Calculations on a (001)-oriented surface of monoclinic V7Mo2 (C2/m, #12) (thickness t = 8.5 Å) with HSE06 yield a DOS within ~0.2 eV of EF of 0.947 states/eV per atom.

Calculations on the (010) surface of NbPd2 (Immm) (11.7 Å film) with TASK yield a DOS within ~0.2 eV of EF of 0.735 states/eV per atom.

Calculations on a (100)-oriented surface of tetragonal AgCuZn2 (I-4m2, #119) (thickness t = 9.3 Å) with r2SCAN+SOC (remark: doubtful) yield a DOS within ~0.2 eV of EF of 0.311 states/eV per atom.

Calculations on the (11-20) surface of Co2NiSi3 (P-3m1) (7.8 Å film) with HSE06 yield a DOS within ~0.2 eV of EF of 0.378 states/eV per atom.